Simulation summary

Calculations on BaTeS₃ in No. 11 with an independent-particle absorption spectrum (r2SCAN, shifted to HSE06's gap) yield a refractive-index anisotropy at 589 nm of 0.481, a 589 nm refractive index of 2.54 and a calculated energy of the absorption threshold above the fundamental gap of 0.37 eV.

With an independent-particle absorption spectrum (r2SCAN+rVV10, shifted to HSE06's gap), we obtain for SrAuTeF in P4/nmm a refractive-index anisotropy at 589 nm of 0.117, a 589 nm refractive index of 3.07 and a calculated energy of the absorption threshold above the fundamental gap of 0.04 eV.

Calculations on Ba3Ge2O4Te3 in R3m with an independent-particle absorption spectrum (r2SCAN, shifted to HSE06's gap) yield a refractive-index anisotropy at 589 nm of 0.191, a 589 nm refractive index of 2.36 and a calculated energy of the absorption threshold above the fundamental gap of 0.55 eV.

Calculations on LiCaAl₃N₄ in No. 88 with an independent-particle absorption spectrum (r2SCAN, shifted to HSE06's gap) yield a refractive-index anisotropy at 589 nm of 0.054, a 589 nm refractive index of 2.13 and a calculated energy of the absorption threshold above the fundamental gap of 0.47 eV.

Calculations on SnF2 in P42/mnm with an independent-particle absorption spectrum (r2SCAN, shifted to HSE06's gap) yield a refractive-index anisotropy at 589 nm of 0.030, a 589 nm refractive index of 1.96 and a calculated energy of the absorption threshold above the fundamental gap of 0.24 eV.

Calculations on In2(BF4)F in Pnnm with an independent-particle absorption spectrum (r2SCAN, shifted to HSE06's gap) yield a refractive-index anisotropy at 589 nm of 0.131, a 589 nm refractive index of 1.90 and a calculated energy of the absorption threshold above the fundamental gap of 0.11 eV.

Calculations on Cd2PCl2 in P21/c with an independent-particle absorption spectrum (r2SCAN+rVV10, shifted to HSE06's gap) yield a refractive-index anisotropy at 589 nm of 0.049, a 589 nm refractive index of 2.40 and a calculated energy of the absorption threshold above the fundamental gap of 0.77 eV.

With an independent-particle absorption spectrum (r2SCAN+rVV10, shifted to HSE06's gap), we obtain for cesium zinc orthophosphate in No. 62 a refractive-index anisotropy at 589 nm of 0.013, a 589 nm refractive index of 1.63 and a calculated energy of the absorption threshold above the fundamental gap of 0.79 eV.

Calculations on Hg₆(B₃O₆)(BO₃) in No. 146 with an independent-particle absorption spectrum (r2SCAN, shifted to HSE06's gap) yield a refractive-index anisotropy at 589 nm of 0.172, a 589 nm refractive index of 2.16 and a calculated energy of the absorption threshold above the fundamental gap of 0.16 eV.

Calculations on Sr₅Hg₇Ti₁₂O₃₆ in No. 2 with an independent-particle absorption spectrum (r2SCAN, shifted to HSE06's gap) yield a refractive-index anisotropy at 589 nm of 0.054, a 589 nm refractive index of 2.56 and a calculated energy of the absorption threshold above the fundamental gap of 0.08 eV.

Measurements on GaS (P63/mmc) find a refractive index of 2.715 (at 633 nm). Calculations on beta-gallium monosulfide in No. 194 with an independent-particle absorption spectrum (r2SCAN+rVV10, shifted to HSE06's gap) yield a refractive-index anisotropy at 589 nm of 0.024, a 589 nm refractive index of 2.62 and a calculated energy of the absorption threshold above the fundamental gap of 0.61 eV.

With an independent-particle absorption spectrum (r2SCAN, shifted to HSE06's gap), we obtain for Rb₄MgMoN₄ in No. 23 a refractive-index anisotropy at 589 nm of 0.229, a 589 nm refractive index of 2.18 and a calculated energy of the absorption threshold above the fundamental gap of 0.23 eV.

Calculations on molybdenum dioxydibromide in No. 9 with an independent-particle absorption spectrum (r2SCAN+rVV10, shifted to HSE06's gap) yield a refractive-index anisotropy at 589 nm of 1.344, a 589 nm refractive index of 3.05 and a calculated energy of the absorption threshold above the fundamental gap of 0.17 eV.

Calculations on KZnP in No. 194 with an independent-particle absorption spectrum (r2SCAN+rVV10, shifted to HSE06's gap) yield a refractive-index anisotropy at 589 nm of 0.935, a 589 nm refractive index of 2.97 and a calculated energy of the absorption threshold above the fundamental gap of 0.05 eV.

With an independent-particle absorption spectrum (r2SCAN+rVV10, shifted to HSE06's gap), we obtain for Rb2Ni3S4 in Fmmm a refractive-index anisotropy at 589 nm of 0.134, a 589 nm refractive index of 2.64 and a calculated energy of the absorption threshold above the fundamental gap of 0.39 eV.

Calculations on Cs2SCl5 in P4/mmm with an independent-particle absorption spectrum (r2SCAN+rVV10, shifted to HSE06's gap) yield a refractive-index anisotropy at 589 nm of 2.856, a 589 nm refractive index of 3.19 and a calculated energy of the absorption threshold above the fundamental gap of 0.33 eV.

With an independent-particle absorption spectrum (r2SCAN+rVV10, shifted to HSE06's gap), we obtain for gallium antimonate in No. 109 a refractive-index anisotropy at 589 nm of 0.084, a 589 nm refractive index of 1.97 and a calculated energy of the absorption threshold above the fundamental gap of 0.67 eV.

With DFT (r2SCAN), we obtain for ordered Ga₀.₅Al₀.₅Sb in No. 156 (gap: own, wavelength: 589, thickness: 500) a refractive-index anisotropy at 589 nm of 0.309.

With an independent-particle absorption spectrum (r2SCAN+rVV10, shifted to HSE06's gap), we obtain for GaAl2AsS3 in Pmm2 a refractive-index anisotropy at 589 nm of 0.031, a 589 nm refractive index of 2.50 and a calculated energy of the absorption threshold above the fundamental gap of 0.50 eV.

With an independent-particle absorption spectrum (r2SCAN+rVV10, shifted to HSE06's gap), we obtain for Hg₂SnF₄ in No. 87 a refractive-index anisotropy at 589 nm of 0.554, a 589 nm refractive index of 2.42 and a calculated energy of the absorption threshold above the fundamental gap of 0.07 eV.

With an independent-particle absorption spectrum (r2SCAN, shifted to HSE06's gap), we obtain for Sr₈Al₁₂O₂₁Te₂ in No. 1 a refractive-index anisotropy at 589 nm of 0.356, a 589 nm refractive index of 2.02 and a calculated energy of the absorption threshold above the fundamental gap of 0.02 eV.

In the lab, GeTe (R3m) shows a refractive index of 6 (polycrystal, 298 K, zero-frequency limit, electronic part only). Calculations on germanium(II) telluride in No. 36 with an independent-particle absorption spectrum (r2SCAN+rVV10, shifted to HSE06's gap) yield a refractive-index anisotropy at 589 nm of 2.559, a 589 nm refractive index of 5.51 and a calculated energy of the absorption threshold above the fundamental gap of 0.44 eV.

Calculations on Zr₃O₃N₂ in No. 63 with an independent-particle absorption spectrum (r2SCAN, shifted to HSE06's gap) yield a refractive-index anisotropy at 589 nm of 0.189, a 589 nm refractive index of 2.32 and a calculated energy of the absorption threshold above the fundamental gap of 0.14 eV.

With an independent-particle absorption spectrum (r2SCAN, shifted to HSE06's gap), we obtain for Zr₂SnO₅ in No. 14 a refractive-index anisotropy at 589 nm of 0.088, a 589 nm refractive index of 2.27 and a calculated energy of the absorption threshold above the fundamental gap of 0.20 eV.